Simulation summary

Q: What does BEEF-vdW give for AgAu2CaIn3Y2 [Ima2]?
A: The density of states within about 0.4 eV of the Fermi energy is 0.483 states/eV per atom.